Calculated properties

crystal; symmetry; method; formation energy [eV per atom]
orthorhombic Zr3Ta3Sn4; Amm2, orthorhombic; PET-OMat-S (machine-learned potential); -0.11